First-principles data

PET-OMat-S (machine-learned potential) run on tetragonal CaHfPt2 (P4/mmm) finished: mean atomic volume = 20.4 Å^3/atom
r2SCAN+D3(BJ)-ATM run on BaSrLa4Cd2O10 (I422), on the lattice of BaSrLa4Zn2O10 finished: calculated smallest direct gap = 3.311 eV